Simulation summary

When a Ru_Hf center in rock-salt CHf (1 in 16) is calculated with r2SCAN+SOC, the substitution energy is 4.51 eV.